famatinite-type In3GaAs4 (I-42m) by PET-OMAD-S (machine-learned potential) → shear modulus (Hill average) 26.53 GPa, Young's modulus (Hill average) 68.61 GPa, elastic constant C11 78.43 GPa, elastic constant C12 44.06 GPa, elastic constant C13 43.53 GPa, elastic constant C33 77.78 GPa